DFT results

hybrid DFT (HSE06) run on YScCr2O8 (I-4m2), (100) surface plane, 3.5 Å film (remark: doubtful) finished: calculated band gap = 1.84 eV